At the transition-state theory on rev-vdW-DF2//r2SCAN+rVV10 level, Hf(NO3)4 adsorbed on a full inhibitor layer of bis(dimethylamino)dimethylsilane (bound by SiMe2(NMe2)2 + H* → SiC4H12N* + C2H7N; 2.1 per nm²) on amorphous SiO2 with 4.1 OH per nm² (1.45 nm² cell, gas at 10 Pa) (remark: not checked against measurements; one patch of a glass that a learned potential made; the slab has a lower form; with estimated vibrations) shows a log10 θeq of the intact molecule at 250 °C, neglecting reactions of -10.4.